Calculated properties

Compound & Symmetry & System & Theory & Result & experimental value \\
\hline
Fe5O6 & P-1 & - & r2SCAN+U & calculated E_P at the smallest direct gap 0.01 eV; calculated optical absorption edge minus bandgap 0.15 eV; birefringence Δn at 589 nm 0.102; n at 589 nm 2.64 & - \\
RbKZrTe₃ & C2/m, #12 & - & r2SCAN+rVV10 & calculated E_P at the smallest direct gap 0.00 eV & - \\
MnPdO₄ & Fdd2, #43 & gap: HSE06, wavelength: 193, thickness: 500 & r2SCAN+U & calculated E_P at the smallest direct gap 0.01 eV & - \\
post-perovskite ferric oxide & Cmcm, #63 & - & r2SCAN+U & calculated E_P at the smallest direct gap 0.25 eV; calculated optical absorption edge minus bandgap 0.47 eV; birefringence Δn at 589 nm 0.573; n at 589 nm 3.39 & Fe2O3 (haematite, R-3c): size of the birefringence 0.28 (at 589 nm); Fe2O3 (hematite, R-3c): refractive index 2.9 \\